Computed values

We ran ωB97M-V//r2SCAN+rVV10 with a CCSD(T) cluster correction on the etch step (*Si)3Si(OH) + HF(g) → (*Si)3SiF + H2O(g) (HF replacing OH) on Si(111), with one OH on each top Si atom (surface area of 1.15 nm² per cell) (remark: not checked against measurements) and found that its adsorption energy before reaction (negative if bound) is -0.66 eV, its energy change of reaction, separated reactants to products after desorption is -0.27 eV, its reaction energy with products still adsorbed, relative to the separated reactants is -0.56 eV and its ΔE_des of the gaseous product is 0.29 eV. We ran ωB97M-V//r2SCAN+rVV10 on the reaction Ta-O-H* + HfCl4 → Ta-O-HfCl3* + HCl (next cycle's ligand exchange; following O-H* + TaCl5 → O-TaCl4* + HCl and then O-TaCl4* + H2O → O-TaCl3(OH)* + HCl and then O-TaCl3(OH)* + H2O → O-TaCl2(OH)2* + HCl and then O-TaCl2(OH)2* + H2O → O-TaCl(OH)3* + HCl and then O-TaCl(OH)3* + H2O → O-Ta(OH)4* + HCl; the grafted Ta is bonded to one O and one OH of the surface) on α-cristobalite SiO₂(101) with 4.9 single Si-OH groups per nm² (A = 1.63 nm² per surface cell) (remark: not checked against measurements) and found that its adsorption energy before reaction (negative if bound) is -2.21 eV, its energy change on going from the separated reactants to the separated products is -1.03 eV, its energy of reaction from isolated reactants to isolated products, at the best site identified is -1.17 eV, its energy change from separated reactants to products still adsorbed on the surface is -1.35 eV and its energy of desorption of the gaseous product is 0.32 eV. We ran HSE06-D3(BJ)//r2SCAN+rVV10 on the reaction SiH2(g) + Cl* → SiH2Cl* (insertion in a surface bond) at a surface Ge atom next to Ge on Cl-covered Si(001)-2×1 (2.36 nm² cell) (remark: not checked against measurements; a structure isn't fully relaxed) and found that its adsorption energy before reaction (negative if bound) is -1.90 eV and its reaction energy from separated reactants to product is -3.33 eV.